Calculated properties

Rh-Ni-Ru-Al compound Rh3Ni3Ru2Al8 (space group P4/mmm), P4/mmm ordering, 67% unlike pairs
functional: DFT (LDA)
remark: doubtful: it includes the strain energy of another functional's geometry
relative energy vs. the P4/mmm ordering with 50% heteroatomic pairs: 12.44 meV atom⁻¹